{"compound": "β-Ga₂O₃", "space_group": "No. 12", "system": "Oᵢ-Al_Ga complex, charge -1, spin 1/2, on the Ga site with 6 O at a mean 2.00 Å, about C1 symmetry, nucleus: Ga with 5 O at 1.87 to 2.00 Å, 2.0 Å from the atom with the most spin", "method": "HSE06", "remark": "this charge is never the stable one", "quadrupole coupling eQVzz/h of ⁶⁹Ga [MHz]": -17.5, "field-gradient asymmetry η": 0.84, "net spin on the atom (in its Voronoi cell) [electrons]": -0.009, "net s spin on the atom (in its PAW sphere) [electrons]": -0.005, "net p spin on the atom (in its PAW sphere) [electrons]": -0.007}
{"compound": "indium gallium zinc oxide (InGaZnO₄)", "space_group": "P2/m, no. 10", "system": "Tc substituting for Ga, Ga and Zn ordered in rows, charge +3, spin 1/2, about Cs symmetry, nucleus: Ga with 4 O at 1.84 to 1.91 Å, 3.3 Å from the atom with the most spin", "method": "DD-PBE0 on HSE06 geometries", "quadrupole coupling eQVzz/h of ⁶⁹Ga [MHz]": 11.5, "net spin on the atom (in its Voronoi cell) [electrons]": 0.005}